{"formula": "α-cristobalite SiO2(101) with 4.9 single silanols per nm²", "case": "band of the torsion of OH bonded to Si (mixed with the skeletal bend at C bonded to three C and Ru; one mode per cell) at the reacting site after the step O-H* + Ru(EtCp)(dmpd) → O-Ru(dmpd)* + EtCpH (dmpd = 2,4-dimethylpentadienyl), 1.6 nm² cell", "xc": "rev-vdW-DF2", "remark": "not checked against measurements; the product may have lower forms; less sure, as it couples to atoms that were held", "IR intensity per cell with the field normal to the surface [km/mol]": 8.4}